First-principles data

| Crystal | Method | Activation energy (E$_a$) relative to the adsorbed reactant state [eV] | Apparent activation barrier, referenced to the gas-phase reactant [eV] |
|---|---|---|---|
| AlClF$_2$* → AlF$_2$* + Cl* step on the Al-terminated γ-TiAl(110) slab | RPBE//rev-vdW-DF2 | 0.48 | -1.11 |